Calculated properties

- Ho2NiAuSb2 in P-4m2: GGA-PBEsol atomic volume 22.3 Å³ per atom
- CuPbS3Y in Pnma: HSE computed VBM–CBM gap 2.49 eV
- GeMg2Se4 in Pnma: HSE computed VBM–CBM gap 2.41 eV [lab value: band gap 2.02 eV (orthorhombic, single crystal)]
- Gd2Ni in R-3m: r²SCAN maximum local magnetic moment 7.16 μ_B, spontaneous magnetization 0.00 T, absolute spin polarisation at the Fermi level 0.0 %, energy by which FM order is favored over the best competing order -9.8 meV per magnetic atom
- LaRuGe3 in I4mm, (100) surface: r²SCAN work function φ 4.02 eV
- Ni3Th2 in Cmcm: GGA-PBE atomic volume 19.8 Å³ per atom
- 1.1 µm, 1×10¹⁵ cm⁻³ doped Al3GaAs4 layer: VASP (PBE) voltage at breakdown 40.6 V, log10 of the tunneling current density at breakdown -19.2 A/cm², field at which the hole impact ionization coefficient reaches 10⁴ cm⁻¹ 0.408 MV/cm
- Y4Mg4H in P4/mmm: r²SCAN crystallographic density Dx 3.45 g/cc, cohesion energy 3.02 eV per atom, density of states at the Fermi energy 0.659 per eV per atom